Computed values

Task: estimate the LDA result for Pt₂TiSc (No. 123).
Answer: electronic density of states near the Fermi level (within about 0.2 eV) 1.010 states/eV per atom and mean magnitude of the group velocity on the Fermi surface 3.621 10⁵ m/s

Q: What does GGA-PBEsol give for Cu3PtNi2 (P3m1)?
A: The electronic density of states near the Fermi level (within about 0.2 eV) is 0.934 states/eV per atom, the spin polarization near EF is -54.87 %, the isotropic shear modulus μ (Hill approximation) is 82.59 GPa, the isotropic Young's modulus in the Voigt–Reuss–Hill (VRH) scheme is 218.5 GPa, the elastic constant C11 is 361.7 GPa and the elastic constant C12 is 146.1 GPa.

Q: What does optB88-vdW give for ZrPtCoZn (I-4m2)?
A: The electronic density of states near the Fermi level (within about 0.2 eV) is 0.434 states/eV per atom, the mean magnitude of the group velocity on the Fermi surface is 4.109 10⁵ m/s, the spin polarization near EF is 40.44 % and the highest spin magnetic moment among all atomic sites is 1.011 μB.

Task: estimate the LDA result for BiNi₆Sb (No. 65).
Answer: electronic density of states near the Fermi level (within about 0.2 eV) 0.818 states/eV per atom

Q: What does rev-vdW-DF2 give for CdInYLa (No. 216)?
A: The electronic density of states near the Fermi level (within about 0.2 eV) is 0.917 states/eV per atom, the mean magnitude of the group velocity on the Fermi surface is 2.569 10⁵ m/s, the isotropic shear modulus μ (Hill approximation) is 24.80 GPa, the isotropic Young's modulus in the Voigt–Reuss–Hill (VRH) scheme is 64.60 GPa, the elastic constant C11 is 70.88 GPa and the elastic constant C12 is 46.37 GPa.

Q: What does GGA-PBEsol give for Al₂HfSc₃C₂ (No. 156) (using the Sc₃HfSn₂C₂ cell parameters)?
A: The electronic density of states near the Fermi level (within about 0.2 eV) is 0.636 states/eV per atom.

Q: What does OFR2 give for Cu₄KS₃ (No. 123) (remark: doubtful: the average over energy may be far from the value at the Fermi level itself, and can even change the other way)?
A: The electronic density of states near the Fermi level (within about 0.2 eV) is 0.512 states/eV per atom.

Q: What does optB88-vdW give for ZnRu₂Sc₃ (No. 123)?
A: The electronic density of states near the Fermi level (within about 0.2 eV) is 0.648 states/eV per atom.

Task: estimate the GGA-PBEsol result for TaZr₂SiC₄ (No. 156) (ε_biax = -1.5% in the (112̄0) plane).
Answer: electronic density of states near the Fermi level (within about 0.2 eV) 0.382 states/eV per atom, strain energy per atom 5.613 meV per atom and average of the two in-plane principal stresses (tension taken as positive) -4.143 GPa

Q: What does HSEsol+SOC give for InTi₃O (No. 65)?
A: The electronic density of states near the Fermi level (within about 0.2 eV) is 0.444 states/eV per atom.

Task: estimate the GGA-PBEsol result for RhIrCuW (No. 119).
Answer: electronic density of states near the Fermi level (within about 0.2 eV) 0.434 states/eV per atom, mean magnitude of the group velocity on the Fermi surface 5.772 10⁵ m/s, isotropic shear modulus μ (Hill approximation) 127.2 GPa, isotropic Young's modulus in the Voigt–Reuss–Hill (VRH) scheme 335.2 GPa, elastic constant C11 398.1 GPa and elastic constant C12 246.1 GPa

Q: What does LDA give for Pt4GeSi (P4/mmm)?
A: The electronic density of states near the Fermi level (within about 0.2 eV) is 0.262 states/eV per atom.

Task: estimate the rMS-RPBEl result for Pt₂BaP₄ (No. 71).
Answer: electronic density of states near the Fermi level (within about 0.2 eV) 0.208 states/eV per atom

Q: What does HSE give for ScSi₂ (No. 141)?
A: The electronic density of states near the Fermi level (within about 0.2 eV) is 0.302 states/eV per atom.

Task: estimate the TASK result for FeRh₂Hf (No. 123) (remark: not the ground state).
Answer: electronic density of states near the Fermi level (within about 0.2 eV) 0.624 states/eV per atom, mean magnitude of the group velocity on the Fermi surface 3.594 10⁵ m/s, spin polarization near EF -85.77 % and highest spin magnetic moment among all atomic sites 3.456 μB

Task: estimate the r2SCAN+SOC result for CuSn₂ (No. 15).
Answer: electronic density of states near the Fermi level (within about 0.2 eV) 0.402 states/eV per atom